- alpha-tetrathiafulvalene (C<sub>6</sub>H<sub>4</sub>S<sub>4</sub>) [P2<sub>1</sub>/c, #14]: HSE06+D3(BJ) (remark: doubtful) electron band mass 1.30 m₀